First-principles data

When OsCrSr2O6 in #11 is calculated with r2SCAN+U, the weak magnetisation μ0M is 1.0 mT. We ran r²SCAN on MoMn2F7 in #5 and found that its weak magnetisation μ0M is 8.2 mT.